Crystal  Space group  Case  Theory  Remark  Result
VNb$_{2}$N$_{3}$  P6$_{3}$/mmc  j: 0.3, double counting: following, bands: r2scan, kelvin: 600  r2SCAN+DMFT at 600 K with J = 0.3 eV  -  DMFT magnetic-ion character of the band-edge states (lesser of the two edge values, 0 if there is no gap or a broad band defines it) 0.00 %
Be$_{2}$B$_{2}$O$_{5}$  C2  -  r²SCAN  -  V/N 7 A^3/atom
BeMoN2  P63mc  (10-10) surface  r²SCAN  -  ionisation energy 3.9 eV
ReFe$_{3}$O$_{8}$  C2  -  r²SCAN  -  shear modulus 46 GPa; modulus of elasticity 118 GPa
ReSr$_{2}$O$_{4}$  P4/n  (001) facet  r²SCAN  -  γ$_{surf}$ 0.7 J/m^2
Mg$_{3}$La$_{2}$N$_{4}$  P2$_{1}$/m  -  r²SCAN  -  crystal density 4.84 g/cm³; E$_{compound}$ − E$_{competing}$ phases 102 meV per atom; cohesive energy 4.66 eV/atom
OsSmBa$_{2}$O$_{6}$  Fm$\bar{3}$m  -  r²SCAN  -  transport spin polarization for the optimal current direction 0.00 %; maximum altermagnetic spin splitting 0.00 eV; avg. altermagnetic splitting ΔE$_{avg}$ 0.000 eV
GeSiO4  I-4  -  AFQMC on cohesion (against r2SCAN)  -  AFQMC correction to the cohesive energy 0.05 eV/atom
AgHg6AlTe8  P-42m  -  r2SCAN+rVV10  -  V/N 34 A^3/atom
NiLaKN$_{2}$  Pmmn  -  r²SCAN  -  formation energy per atom -0.6 eV/atom
Mo$_{3}$V$_{2}$N$_{6}$  P6$_{3}$/mcm  -  r²SCAN  -  shear modulus 182 GPa; modulus of elasticity 447 GPa
VNbTi$_{2}$  Imm2  -  r²SCAN  -  shear modulus 35 GPa; modulus of elasticity 96 GPa
ZnRu2O5  P63/mmc  -  r²SCAN  -  total magnetic moment per atom 0.0 μB/atom
VLu$_{2}$O$_{5}$  C2/c  -  r2SCAN+U  the magnetic order is undecided  total magnetic moment per atom 0.1 μB/atom
K$_{3}$BSe$_{3}$  P2$_{1}$/m  (011) facet  r2SCAN+rVV10  -  γ$_{surf}$ 0.3 J/m^2
WP$_{2}$Se$_{7}$  P$\bar{1}$  -  r2SCAN+rVV10  -  total magnetic moment per atom 0.0 μB/atom